| Crystal | Symmetry | System | Functional | Remark | Cell volume per atom [Å3/atom] |
|---|---|---|---|---|---|
| Zn0.375Cu0.625WO4 | P2/c | random alloy | r2SCAN meta-GGA | The cell didn't keep the structure that is given, since it was strained by 5%, so its values are those of a distorted form | 11.0 |